Simulation summary

Calculations on the (0 1 0) triclinic InGa₃PSb₃ surface (space group #1) (10.7 Å thin film) with HSE06 hybrid DFT yield a calculated band gap of 1.11 eV.

With HSE06 hybrid DFT, we obtain for the (1 1 0) tetragonal Co₂ZnAl₃ surface (space group #123) (8.1 Å thin film) a calculated band gap of 0.00 eV.

With r2SCAN+D3(BJ)-ATM, we obtain for trigonal Ru₃CuAl₂ (space group #164) (remark: doubtful: it includes the strain energy of another functional's geometry) a formation energy of -0.31 eV/atom.

Calculations on a 2D sheet of tetragonal YBiO₂I₂ (space group #99) (thickness of 3 layers) with BEEF-vdW (remark: doubtful) yield an ionization potential of 6.50 eV.

With SG4, we obtain for a 2D sheet of monoclinic NiV₂Se₆ (space group #12) (thickness of 2 layers) a density of states within about 0.2 eV of the Fermi level of 0.330 states/eV per atom.

With DFT (PBEsol), we obtain for Pd on the Co site in trigonal CoNiCu₂ (space group #156) (dopant: Pd, 25%) a lattice constant a of 2.501 Å, a lattice constant c of 8.241 Å, a mean distance from the doped site to its 12 nearest neighbours of 2.521 Å and a change in volume per atom of 2.860 %.

With vdW-DF3-opt2, we obtain for the (0 1 0) monoclinic Sr₅CaO₆ surface (space group #12) (5.4 Å thin film) (remark: doubtful: it includes the strain energy of another functional's geometry) a surface energy of 1.46 J/m2.

With rev-vdW-DF2, we obtain for the (1 1 0) tetragonal Y₂HfN₃ surface (space group #139) (9.5 Å thin film) (remark: doubtful) a work function of 2.10 eV.

Calculations on tetragonal ScHfAg₄ (space group #123) with r2SCAN meta-GGA yield a lattice constant a of 3.532 Å and a lattice constant c of 8.873 Å.

Calculations on Ga7AlSe7S (space group P3m1) with HSE06+D3(BJ) yield a calculated widest gap near the Fermi level of 1.715 eV and a calculated gap between filled and empty levels of 1.715 eV.

With r2SCAN-L, we obtain for the neutral Y vacancy in rhombohedral Y₂VIr₃ (space group #166) (24 atoms per supercell) a density of states within about 0.4 eV of the Fermi level of 0.651 states/eV per atom.

Calculations on CdAlInO4 (space group Imma) with DFT (PBEsol) yield an electron effective mass of 0.22 m_e.

With DFT-LDA, we obtain for CaMn2NAs (space group Cmcm) a calculated gap between filled and empty levels of 0.000 eV.

Calculations on TaNbC (space group Pmc21) with DFT (PBEsol) yield a volume of 13.7 Å³/atom.

Calculations on the (1 0 0) tetragonal TiNb₇ surface (space group #139) (4.6 Å thin film) with DFT (PBEsol) (remark: doubtful) yield a density of states within about 0.2 eV of the Fermi level of 1.345 states/eV per atom.

With mBEEF, we obtain for the (0 0 1) monoclinic PdAu₂Zn₆ surface (space group #12) (7.8 Å thin film) (remark: doubtful) a work function of 4.70 eV.

Calculations on Pu on the U site in tetragonal K₂UO₄ (space group #139) (1-in-5 replacement) with mBEEF yield a net spin moment of the cell of 1.999 μB and a largest spin moment on one atom of 2.343 μB.

With DFT (PBEsol), we obtain for CdSiPAs (space group Cc) a hole mass (harmonic mean over directions) of 0.184 m_e, a shear modulus (Hill average) of 36.18 GPa, a Young's modulus (Hill average) of 93.44 GPa, a Poisson's ratio (Hill average) of 0.291 and a longitudinal speed of sound in a polycrystal of 5.167 km/s.

With r2SCAN+rVV10, we obtain for Sr on the Zr site in 1T-ZrTe₂ (space group #164) (1-in-9 replacement) (remark: doubtful) a density of states within about 0.4 eV of the Fermi level of 0.272 states/eV per atom.

Calculations on In on the Bi site in cubic Ba₃BiO (space group #221) (1-in-8 replacement) with r2SCAN meta-GGA (remark: doubtful) yield a density of states within about 0.4 eV of the Fermi level of 0.529 states/eV per atom.

Calculations on the (101̄0) trigonal Cd₂ZnSe₃ surface (space group #157) (12.6 Å thin film) with r2SCAN meta-GGA yield a surface energy of 0.31 J/m2.

Calculations on Mn on the vanadium site in trigonal Zr₂VCN₂ (space group #156) (1-in-4 replacement) with r2SCAN meta-GGA (remark: doubtful: it includes the strain energy of another functional's geometry) yield a substitution energy of 1.10 eV.

Calculations on Zn on the Ru site in WC-type RuB (dopant: Zn, 12.5%) with BEEF-vdW yield a density of states within about 0.4 eV of the Fermi level of 0.261 states/eV per atom.

With r2SCAN meta-GGA, we obtain for rhombohedral Mg₂In₃MnS₈ (space group #166) a lattice constant a of 7.586 Å and a lattice constant c of 18.34 Å.